Simulation summary

| Formula | System | Functional | Remark | Thermochemical threshold at 0 K [eV] |
|---|---|---|---|---|
| gas-phase electron-impact dissociative ionization FeBr₂(CO)₂ + e⁻ → CO⁺ + FeBr₂(CO) + 2e⁻ | - | B2GP-PLYP-D3(BJ)//ωB97X-D3(BJ) | not checked against measurements | 14.59 |
| dissociative electron attachment to gas-phase AlH₂I yielding I⁻ and AlH₂ | - | PBE0-D3(BJ)//ωB97X-D3(BJ) | not checked against measurements | 0.59 |
| PtCl⁻ formation by electron attachment to gas-phase PtCl₂ with loss of a neutral chlorine atom | - | ωB97M-V//ωB97X-D3(BJ) | not checked against measurements | 1.31 |
| dissociative electron attachment to gas-phase MoCl₂Br₂ yielding Br⁻ and MoCl₂Br | - | ωB97M-V//ωB97X-D3(BJ) | not checked against measurements | -0.60 |
| the gas-phase dissociative electron attachment e⁻ + MeCHO → CH2CHO + H⁻ | parent molecule: acetaldehyde | B2GP-PLYP-D3(BJ)//ωB97X-D3(BJ) | not checked against measurements | 3.50 |
| the gas-phase dissociative ionization e⁻ + tBuCOOH → CH3C(CH2)(CH3)C(O)OH⁺ (rearranged) + H + 2 e⁻ | parent molecule: pivalic acid | r2SCAN-D4//ωB97X-D3(BJ) | - | 10.78 |
| the gas-phase dissociative ionization e⁻ + PH2(OMe) → PH2⁺ + OCH3 + 2 e⁻ | - | CCSD(T)//ωB97X-D3(BJ) | not checked against measurements | 13.17 |
| the gas-phase dissociative ionization e⁻ + WF5(SMe) → WF4(SMe)⁺ + F + 2 e⁻ | - | B2GP-PLYP-D3(BJ)//ωB97X-D3(BJ) | not checked against measurements | 12.55 |
| gas-phase dissociative ionization e⁻ + ZrCl4(NMe3) → ZrCl3(NMe3)⁺ + Cl + 2 e⁻ | - | r2SCAN-D4//ωB97X-D3(BJ) | not checked against measurements | 10.42 |
| the gas-phase dissociative ionization e⁻ + AlCl3(PMe3) → AlCl2(PMe3) + Cl⁺ + 2 e⁻ | - | ωB97M-V//ωB97X-D3(BJ) | not checked against measurements | 18.38 |
| gas-phase dissociative ionization e⁻ + HfCl3(NMe2) → HfCl2(NMe2)⁺ + Cl + 2 e⁻ | - | PBE0-D3(BJ)//ωB97X-D3(BJ) | not checked against measurements | 12.03 |
| the gas-phase dissociative electron attachment e⁻ + CF3CHFCF3 → i-C3F7 + H⁻ | parent molecule: 1,1,1,2,3,3,3-heptafluoropropane | PBE0-D3(BJ)//ωB97X-D3(BJ) | not checked against measurements | 3.55 |